First-principles data

compound & space group & case & functional & remark & result \\
\hline
gas-phase reaction GeEt4 + H2O → GeEt3(OH) + C2H6 & - & - & r2SCAN-D4//PBE0-D3(BJ) & not checked against measurements & ΔH$_{rxn}$ at 298 K -58.1 kJ/mol \\
gaseous Rh(hfac)⁻ & - & doublet, anion of: (hexafluoroacetylacetonato)rhodium & ωB97M-V//ωB97X-D3(BJ) & spin-contaminated & ΔE$_{el}$(doublet → quartet) 0.35 eV \\
180° domain wall on the (10$\bar{1}$0) plane in wurtzite BeO & - & the zigzag inversion boundary IDB*, at +4% biaxial strain across the polar axis & LDA on r2SCAN+rVV10 geometries & not checked against measurements & domain-wall energy 206.2 mJ/m²; Peierls barrier of the domain wall per unit area 420.1 mJ/m² \\
pristine ($\bar{1}$11) facet of m-HfO$_2$ & - & one impact of a neutral 5 eV O atom, incident along the normal, on a line that passes 0.80 Å from O 1.2 Å below the top and 1.59 Å from Hf 1.2 Å below the top, slab at 0 K, depths below the host's highest atom, negative above it & r2SCAN molecular dynamics & one trajectory, not a mean & depth coordinate of the projectile at time 46.1 fs 0.54 Å; depth coordinate of the projectile at time 70.5 fs 0.59 Å; depth coordinate of the projectile at time 94.2 fs 0.92 Å; depth coordinate of the projectile at time 133 fs 0.73 Å; depth coordinate of the projectile at time 201.3 fs -0.09 Å; depth coordinate of the projectile at time 237 fs 0.03 Å \\
bare Ru(0001) & - & reaction [C3H7O]* + Ru(EtCp)2 → EtCp* + [C3H7O]Ru(EtCp) (Ru(EtCp)2 = bis(ethylcyclopentadienyl)ruthenium) at a full inhibitor layer of isopropanol (bound by iPrOH → C3H7O* + ½ H2; 3.8 per nm²), 1.57 nm² cell & r2SCAN+rVV10 & not checked against measurements; the separated products may be too high & E(separated products) − E(separated reactants) 1.88 eV \\
interstitial oxygen in amorphous indium zinc oxide (In:Zn = 1:3) & - & at a site where it rests at charge 0 as a peroxide ion, with O bonded to Zn at 1.94 Å, Zn at 2.08 Å, Zn at 2.15 Å, and O bonded to Zn at 1.99 Å, Zn at 2.14 Å, Zn at 2.29 Å, Fermi level at the conduction band minimum, against ½O2 & HSE06 & a learned potential made the glass; not checked against measurements, and a related check on crystals missed; one site in one model; includes a lasting rearrangement of the glass & ΔE$_f$ (charge -2) -0.23 eV \\
the reaction TiCl4* + AlCl3* → AlCl4* + TiCl3* on Al-terminated Al3Ti(110) & - & - & harmonic transition-state theory on r2SCAN+rVV10//rev-vdW-DF2 & the same calculation in rev-vdW-DF2 missed its lab check on barriers; may include the slab's own magnetism; the program warned about an electronic state; close to its periodic image, so may depend on the cell's size; only an estimate, as no saddle converged & log10 of the reverse rate constant in s⁻¹ at 300 °C, per site at unit coverages 8.0 \\
WSSe/MoSe$_2$ heterobilayer with AbA BaB stacking (WSSe on top, Se-W-S from bottom to top) & - & sites lettered from the bottom, anions in capitals, strained to a common lattice & rev-vdW-DF2 & not checked against measurements & out-of-plane potential difference (top minus bottom, in vacuum) -675.6 mV; interlayer C-mode frequency (rigid-layer approximation) 17.8 1/cm; ω$_{LBM}$ (rigid layers) 29.7 1/cm \\
(307)[010] symmetric tilt grain boundary in C11b WSi$_2$ & - & - & r²SCAN & - & minimum Si-Si distance 2.29 Å; shortest silicon-tungsten distance 2.40 Å; minimum W-W distance 3.03 Å \\
Mo(C$_6$H$_6$)$_2$ on OH/H-terminated Si(100)-(2×1), one of each per dimer, with the OH groups all on one side of the dimer row & - & coverage 0.85 per nm², intact & HSE06-D3//r2SCAN+rVV10 & not checked against measurements; the gap nearly closes, so it's sensitive to the cell and method & adsorption energy (negative if bound) -0.76 eV \\
reaction MoCp(CO)2(NO)* → Mo(cyclo[CCHCHCHCH])(CO)2(NO)* + H* on Mo(110) & - & - & optB88-vdW//rev-vdW-DF2 & this method puts whole depositions too far uphill; a ligand is bound by another atom than usual & energy change of the surface reaction, each species adsorbed on its own -0.10 eV \\
IrLaAs & I4$_1$md & r2SCAN structure & HSE06 + Boltzmann transport with a constant mean free path & not checked against measurements & transverse orbital magnetoresistance ratio averaged over three axes for field times mean free path of 100 T nm 1.7 %; transverse orbital magnetoresistance ratio averaged over three axes for field times mean free path of 1000 T nm 42 %; orbital contribution to the longitudinal magnetoresistance at Bλ = 100 T nm, averaged over x, y and z 0.46 %; orbital contribution to the longitudinal magnetoresistance at Bλ = 1000 T nm, averaged over x, y and z 8.6 % \\
pristine RuAl (110) facet & - & C atom (in C2H6Si; bonded to 3 H and Si; one of 2 alike) of reacted SiHMe3 (split into C2H6Si (on Ru), H (on Ru) and CH3 (on Ru)), coverage 1.00 per nm² & RPBE ΔSCF on r2SCAN+rVV10 geometries & its lab check passed, but had no case like this; other products may be lower & C 1s binding energy (referenced to the Fermi level, calibrated to one measured line) 283.57 eV \\
a-InGaZnO$_4$ & - & Ga atom (bonded to 4 O at 1.83 to 1.90 Å), defect-free, quenched sample 7 & r²SCAN & such values missed their lab check; a learned potential made the glass & ⁷¹Ga QCC (C_Q) -14.4 MHz; quadrupolar asymmetry 0.62 \\
an isolated pair of neutral Sr and W atoms & - & lowest electronic state found, relative to the separate atoms & scalar-relativistic r2SCAN & not checked against measurements; lacks spin-orbit coupling, which matters here & interaction energy ΔE$_{int}$ at 1.8 Å 6.411 eV; interaction energy ΔE$_{int}$ at 2 Å 2.770 eV; interaction energy ΔE$_{int}$ at 2.2 Å 0.988 eV; interaction energy ΔE$_{int}$ at 2.4 Å 0.182 eV; interaction energy ΔE$_{int}$ at 2.6 Å -0.452 eV; interaction energy ΔE$_{int}$ at 2.8 Å -0.868 eV \\
gaseous CrI3 & - & name: chromium triiodide & ωB97M-V//ωB97X-D3(BJ) & not checked against measurements; probably a little low, as the bonds to iodine come out too short & electron affinity (vertical) 3.78 eV \\